According to r2SCAN+D3(BJ), monoclinic Zr<sub>3</sub>TaTe<sub>8</sub> (P2/m) (remark: doubtful: the average over energy may be far from the value at the Fermi level itself, and can even change the other way) has a density of states within about 0.4 eV of the Fermi level of 0.386 states/eV per atom.

At the PBEsol level, cubic Fe<sub>3</sub>NiSi (P2<sub>1</sub>3) (+1.2% (001) biaxial strain) shows a density of states within about 0.4 eV of the Fermi level of 0.927 states/eV per atom, a spin polarisation near the Fermi level of -28.53 %, a largest spin moment on one atom of 2.171 μB, an energy relative to the unstrained cell of 3.114 meV/atom and a mean in-plane stress, positive in tension of 3.789 GPa.

At the TPSS level, AgCu2Al (P3m1) shows a density of states within about 0.4 eV of the Fermi level of 0.260 states/eV per atom.

At the PBEsol level, rhombohedral Fe<sub>3</sub>Co<sub>3</sub>O<sub>8</sub> (R-3m) shows a density of states within about 0.4 eV of the Fermi level of 0.843 states/eV per atom, a spin polarisation near the Fermi level of -12.12 % and a largest spin moment on one atom of 3.066 μB.

According to PBE+D3(BJ), trigonal ReWS<sub>4</sub> (P-3m1) (keeping the TaWS<sub>4</sub> lattice) has a density of states within about 0.4 eV of the Fermi level of 0.452 states/eV per atom, a spin polarisation near the Fermi level of 15.27 % and a largest spin moment on one atom of 0.341 μB.

According to PBE, Zr2CN (P3m1) has a density of states within about 0.4 eV of the Fermi level of 0.254 states/eV per atom.

According to r2SCAN, monoclinic NbTi<sub>3</sub>O<sub>8</sub> (C2/m) (+1.2% (100) biaxial strain) (remark: doubtful: the average over energy may be far from the value at the Fermi level itself, and can even change the other way) has a density of states within about 0.4 eV of the Fermi level of 0.368 states/eV per atom.

At the rSCAN level, hexagonal Hf<sub>4</sub>AlN<sub>3</sub> (P6<sub>3</sub>/mmc) (+1% (0001) biaxial strain) shows a density of states within about 0.4 eV of the Fermi level of 0.216 states/eV per atom.

At the rSCAN level, monoclinic Hf<sub>4</sub>Zr<sub>2</sub>CS<sub>5</sub> (Cm) shows a density of states within about 0.4 eV of the Fermi level of 0.365 states/eV per atom.

At the PBEsol level, inverse trirutile Cr2WO6 (P42/mnm) (no spin) shows a density of states within about 0.4 eV of the Fermi level of 0.694 states/eV per atom and an energy relative to the ferromagnetic start of 568.7 meV per Cr atom.

According to revPBE, trigonal Cu<sub>2</sub>TeSe (P3m1) has a density of states within about 0.4 eV of the Fermi level of 0.345 states/eV per atom.

At the PBEsol level, rhombohedral Co<sub>3</sub>Ni<sub>2</sub>Si<sub>10</sub> (R-3m) (-3% (11-20) biaxial strain) shows a density of states within about 0.4 eV of the Fermi level of 0.202 states/eV per atom.

According to PBE, orthorhombic Hf<sub>4</sub>Ti<sub>4</sub>Si<sub>5</sub> (Cmmm) (-1.5% (001) biaxial strain) has a density of states within about 0.4 eV of the Fermi level of 0.803 states/eV per atom, an energy relative to the unstrained cell of 4.995 meV/atom and a mean in-plane stress, positive in tension of -2.813 GPa.

According to MS2, Mo6CaS8 (R-3) (remark: doubtful) has a density of states within about 0.4 eV of the Fermi level of 0.447 states/eV per atom.

At the rev-vdW-DF2 level, monoclinic FeNbTe<sub>4</sub> (Pm) (+1.5% (001) biaxial strain) shows a density of states within about 0.4 eV of the Fermi level of 0.698 states/eV per atom and a mean in-plane stress, positive in tension of 1.537 GPa.

At the r2SCAN level, SnSi11 (C222) (at 12 GPa) shows a density of states within about 0.4 eV of the Fermi level of 0.324 states/eV per atom.

According to MS2, cubic BaPtAs (P2<sub>1</sub>3) has a density of states within about 0.4 eV of the Fermi level of 0.415 states/eV per atom.

According to r2SCAN, rhombohedral ZnMnSeTe (R-3m) (nonmagnetic calculation) has a density of states within about 0.4 eV of the Fermi level of 1.134 states/eV per atom.

At the BLYP level, Hf3Ti5N8 (P4/mmm) shows a density of states within about 0.4 eV of the Fermi level of 0.439 states/eV per atom.

According to PBE, hexagonal TaNbCo<sub>3</sub>Ga (P-6m2) has a density of states within about 0.4 eV of the Fermi level of 1.293 states/eV per atom.

According to RPBE, monoclinic CoNi<sub>7</sub>Si<sub>3</sub>Ge (Pm) (uniaxially strained by +1.2% along [001]) has a density of states within about 0.4 eV of the Fermi level of 0.451 states/eV per atom.

According to PBE, trigonal Ag<sub>2</sub>CuIn (P3m1) (at 4 GPa) has a density of states within about 0.4 eV of the Fermi level of 0.291 states/eV per atom.

At the PBEsol level, orthorhombic Ta<sub>3</sub>CN<sub>2</sub> (Imm2) (applied [001]–[100] shear of +3.38%) shows a density of states within about 0.4 eV of the Fermi level of 0.228 states/eV per atom, an energy relative to the unstrained cell of 7.249 meV/atom and a shear stress of 6.032 GPa.

At the RPBE level, spinel cobalt(II,III) sulfide shows a density of states within about 0.4 eV of the Fermi level of 0.665 states/eV per atom.

According to r2SCAN, hexagonal Ti<sub>5</sub>Ge<sub>3</sub> (P6<sub>3</sub>/mcm) (uniaxially strained by -2% along [1-100]) has a density of states within about 0.4 eV of the Fermi level of 0.647 states/eV per atom.

At the PBE level, rhombohedral Zr<sub>2</sub>Ni<sub>8</sub>AgGa (R3m) (-3% (0001) biaxial strain) shows a density of states within about 0.4 eV of the Fermi level of 0.745 states/eV per atom, an energy relative to the unstrained cell of 24.91 meV/atom and a mean in-plane stress, positive in tension of -10.36 GPa.

At the LDA level, AlB5As6 (Amm2) shows a density of states within about 0.4 eV of the Fermi level of 0.061 states/eV per atom.

According to PBEsol, orthorhombic TaNbCN (Amm2) (Pm before optimization) has a density of states within about 0.4 eV of the Fermi level of 0.412 states/eV per atom.

At the PBEsol level, tetragonal HfZrNb<sub>2</sub>O<sub>8</sub> (P-4m2) (+3% (001) biaxial strain) (remark: doubtful) shows a density of states within about 0.4 eV of the Fermi level of 0.498 states/eV per atom.

According to vdW-DF-C09, HfNb7N8 (Pmmm) has a density of states within about 0.4 eV of the Fermi level of 0.460 states/eV per atom.

According to PBEsol, orthorhombic Pt<sub>3</sub>PdSi<sub>4</sub> (Pmc2<sub>1</sub>) has a density of states within about 0.4 eV of the Fermi level of 0.251 states/eV per atom.

At the PBE+D3(BJ) level, monoclinic Au<sub>3</sub>Ga<sub>3</sub>Se<sub>5</sub>Te (Cm) (keeping the In<sub>3</sub>Ga<sub>3</sub>Se<sub>5</sub>Te lattice) shows a density of states within about 0.4 eV of the Fermi level of 0.309 states/eV per atom.